{"compound": "trigonal SrRuTeO6", "space_group": "P312, No. 149", "system": "pressurized to 10 GPa", "method": "vdW-DF2", "lowest optical phonon at the zone centre (negative if imaginary) [cm⁻¹]": 115.2}
{"compound": "cubic Rb2AuI", "space_group": "Fm-3m, No. 225", "method": "SevenNet-l3i5 (machine-learned potential)", "lowest optical phonon at the zone centre (negative if imaginary) [cm⁻¹]": 33.05}
{"compound": "tetragonal NbRh2Hg", "space_group": "I4/mmm, No. 139", "method": "HSE12", "lowest optical phonon at the zone centre (negative if imaginary) [cm⁻¹]": 99.20}
{"compound": "rhombohedral Sn2PAs", "space_group": "R3m, No. 160", "method": "PET-MAD-S 1.6+D3(BJ) (machine-learned potential)", "lowest optical phonon at the zone centre (negative if imaginary) [cm⁻¹]": 38.80}
{"compound": "tetragonal In3SbSe2", "space_group": "I4/mmm, No. 139", "method": "MACE-MPA-0 (machine-learned potential)", "lowest optical phonon at the zone centre (negative if imaginary) [cm⁻¹]": 20.50}
{"compound": "rhombohedral InAl4PAs4", "space_group": "R3m, No. 160", "system": "(0001) in-plane biaxial strain of +1%", "method": "PBEsol", "lowest optical phonon at the zone centre (negative if imaginary) [cm⁻¹]": 38.92}
{"compound": "trigonal TaHfMoS6", "space_group": "P3m1, No. 156", "method": "rVV10", "lowest optical phonon at the zone centre (negative if imaginary) [cm⁻¹]": 17.34}
{"compound": "cubic Zn4Te3O", "space_group": "P-43m, No. 215", "method": "HSE06", "lowest optical phonon at the zone centre (negative if imaginary) [cm⁻¹]": 64.32}
{"compound": "orthorhombic Mg3TaN3", "space_group": "Cmcm, No. 63", "system": "(100) in-plane biaxial strain of -1%", "method": "r2SCAN", "lowest optical phonon at the zone centre (negative if imaginary) [cm⁻¹]": 32.16}
{"compound": "Ba2SrSb2", "space_group": "P-3m1", "method": "r2SCAN", "lowest optical phonon at the zone centre (negative if imaginary) [cm⁻¹]": 59.62, "mean lattice thermal conductivity at 300 K [W/(m K)]": 0.954, "lattice thermal conductivity across the c axis at 300 K [W/(m K)]": 0.911, "lattice thermal conductivity along the c axis at 300 K [W/(m K)]": 1.040, "mean lattice thermal conductivity at 300 K with a single isotope of each element [W/(m K)]": 0.955}
{"compound": "monoclinic InAl3N3As", "space_group": "Pm, No. 6", "system": "pressurized to 4 GPa", "method": "r2SCAN", "lowest optical phonon at the zone centre (negative if imaginary) [cm⁻¹]": 83.01}
{"compound": "cubic Y6InBiO2", "space_group": "Fm-3m, No. 225", "system": "-0.5% uniaxial strain parallel to [110]", "method": "PET-OMAD-S (machine-learned potential)", "lowest optical phonon at the zone centre (negative if imaginary) [cm⁻¹]": 82.52}
{"compound": "monoclinic MgAg2Al2", "space_group": "C2/m, No. 12", "system": "(001) in-plane biaxial strain of +1.2%", "method": "PBEsol", "lowest optical phonon at the zone centre (negative if imaginary) [cm⁻¹]": 68.30}
{"compound": "rhombohedral Nb2V3Al", "space_group": "R-3m, No. 166", "system": "(11-20) in-plane biaxial strain of -2.4%", "method": "r2SCAN", "lowest optical phonon at the zone centre (negative if imaginary) [cm⁻¹]": 143.1}
{"compound": "K4H2ClBr", "space_group": "P2/m", "system": "+3% biaxial strain in the (001) plane", "method": "HSE06", "lowest optical phonon at the zone centre (negative if imaginary) [cm⁻¹]": 50.37}
{"compound": "monoclinic Hf2SnSSe5", "space_group": "Cm, No. 8", "system": "under uniaxial strain of +3% in the [010] direction, other dimensions fixed", "method": "rVV10", "lowest optical phonon at the zone centre (negative if imaginary) [cm⁻¹]": 37.63}
{"compound": "rhombohedral InGaZnO4", "space_group": "R3m, No. 160", "system": "-2% uniaxial strain parallel to [0001]", "method": "PBEsol", "lowest optical phonon at the zone centre (negative if imaginary) [cm⁻¹]": 87.43, "mean lattice thermal conductivity at 300 K [W/(m K)]": 19.61, "lattice thermal conductivity across the c axis at 300 K [W/(m K)]": 21.34, "mean lattice thermal conductivity at 300 K with a single isotope of each element [W/(m K)]": 19.97}
{"compound": "tetragonal La2RuSe", "space_group": "P4/mmm, No. 123", "method": "HSE06", "lowest optical phonon at the zone centre (negative if imaginary) [cm⁻¹]": -136.3}
{"compound": "MgCd7SSe7", "space_group": "P3m1", "system": "-1% biaxial strain in the (0001) plane", "method": "r2SCAN", "lowest optical phonon at the zone centre (negative if imaginary) [cm⁻¹]": 17.25}
{"compound": "rhombohedral Si5Ge3Sn2", "space_group": "R3m, No. 160", "system": "pressurized to 4 GPa", "method": "PET-OMat-S (machine-learned potential)", "lowest optical phonon at the zone centre (negative if imaginary) [cm⁻¹]": 32.71}
{"compound": "monoclinic Al2Ga2S5Se", "space_group": "C2, No. 5", "method": "HSE06", "lowest optical phonon at the zone centre (negative if imaginary) [cm⁻¹]": 84.55}
{"compound": "trigonal TiMo3Se2Te6", "space_group": "P3m1, No. 156", "system": "-2% uniaxial strain parallel to [1-100]", "method": "rVV10", "lowest optical phonon at the zone centre (negative if imaginary) [cm⁻¹]": 13.14}
{"compound": "Zn6S2Se3Te", "space_group": "P3m1", "method": "PET-OMat-S (machine-learned potential)", "lowest optical phonon at the zone centre (negative if imaginary) [cm⁻¹]": 28.42, "mean lattice thermal conductivity at 300 K [W/(m K)]": 7.431, "lattice thermal conductivity across the c axis at 300 K [W/(m K)]": 7.966, "lattice thermal conductivity along the c axis at 300 K [W/(m K)]": 6.362, "mean lattice thermal conductivity at 300 K with a single isotope of each element [W/(m K)]": 7.683}
{"compound": "Pb4CdS3Se2", "space_group": "I4mm", "system": "+0.75% biaxial strain in the (110) plane", "method": "HSE06", "lowest optical phonon at the zone centre (negative if imaginary) [cm⁻¹]": -52.41}
{"compound": "6H-ZnS", "space_group": "P63mc", "system": "at 1.5 GPa", "experimental value": "ZnS (phase not stated) at ambient pressure: electronic permittivity 5.1 (square of refractive index), refractive index 2.356 (298 K); ZnS (wurtzite, P63mc) at ambient pressure: size of the birefringence 0.02", "method": "PBEsol", "lowest optical phonon at the zone centre (negative if imaginary) [cm⁻¹]": 41.53, "mean electronic relative permittivity": 6.075, "long-wavelength refractive index (mean over directions)": 2.465, "birefringence (extraordinary less ordinary index)": 0.010}
{"compound": "orthorhombic Si7C", "space_group": "Pmm2, No. 25", "method": "PBEsol", "lowest optical phonon at the zone centre (negative if imaginary) [cm⁻¹]": 122.4}
{"compound": "rhombohedral NiPt", "space_group": "R-3m, No. 166", "system": "(10-10) in-plane biaxial strain of +0.75%", "method": "PBEsol", "lowest optical phonon at the zone centre (negative if imaginary) [cm⁻¹]": 130.8}
{"compound": "trigonal Ti3S2Se4", "space_group": "P3m1, No. 156", "system": "+1% biaxial (0001) strain at constant perpendicular cell length", "method": "rVV10", "lowest optical phonon at the zone centre (negative if imaginary) [cm⁻¹]": 23.61}
{"compound": "La2TiNbGe2", "space_group": "P-4m2", "system": "-1% biaxial strain in the (001) plane", "method": "MACE-MPA-0 (machine-learned potential)", "lowest optical phonon at the zone centre (negative if imaginary) [cm⁻¹]": 66.13}
{"compound": "Hf3Cu", "space_group": "P4/mmm", "system": "on the lattice of Hf3Pd", "method": "PBEsol", "lowest optical phonon at the zone centre (negative if imaginary) [cm⁻¹]": 82.86, "resistivity from phonons at 300 K (in the basal plane) [μΩ cm]": 41.61, "resistivity from phonons at 300 K (along c) [μΩ cm]": 79.55, "electron-phonon coupling constant λ": 0.667, "electrons' mean free path at 300 K [nm]": 2.705}
{"compound": "monoclinic IBr", "space_group": "P21/c, No. 14", "system": "pressurized to 1 GPa", "method": "r²SCAN+D3(BJ)", "remark": "doubtful: it relaxed to a cell whose proportions differ from the given one's by over 8%", "lowest optical phonon at the zone centre (negative if imaginary) [cm⁻¹]": 19.99}
{"compound": "rhombohedral SnGe8C", "space_group": "R3m, No. 160", "method": "PBEsol", "lowest optical phonon at the zone centre (negative if imaginary) [cm⁻¹]": 38.73}